Calculated properties

At the r2SCAN+rVV10 level, Pbam Y4C5(110) on F-43m BeSe(110) (remark: this method failed a lab check: work of separation) shows an interface separation energy of 0.826 J m⁻².